First-principles data

## La3HfBi5 (P63/mcm), Zr substituting for La, 1 in 12
PET-OMAD-S (machine-learned potential) results
substitutional energy: 1.49 eV

## tetragonal HfPd9Sn2 (P4/mmm), neutral Pd vacancy (V_Pd) (site 3 of 4), 24-atom supercell, referenced to the pure elements
LDA results
remark: doubtful: it includes the strain energy of another functional's geometry
E_f: 1.71 eV

## trigonal NaCrSe2 (P-3m1), Ni-on-Cr substitution (Ni_Cr), 1 out of 9
SevenNet-0 (machine-learned potential) results
substitutional energy: 1.33 eV

## Sc2Zn3Si (Fmmm), neutral Zn vacancy (site 1 of 2), 36-atom cell
PBEsol results
DOS near E_F (about ±0.4 eV): 0.547 states/eV per atom

## monoclinic Cd3ZnTe2Se2 (C2)
r²SCAN results
isotropic aggregate V_S: 1.758 km/s
elastic-constant Debye temperature T_D: 189.2 K

## HgGeS, (11-20) film, about 9 Å thick, with Pb for the outermost Ge
SOGGA results
ionization potential (IP): 4.08 eV

## tetragonal Ta4W (I4/m), (1 0 0) surface, 7.3 Å thick layer
HSE06 results
remark: doubtful: it includes the strain energy of another functional's geometry
surface energy per unit area: 3.23 J/m2

## rhombohedral FeCo4Ga3 (R-3m), neutral Fe vacancy (V_Fe), 32-atom supercell, referenced to the pure elements
PBEsol results
E_f: 1.78 eV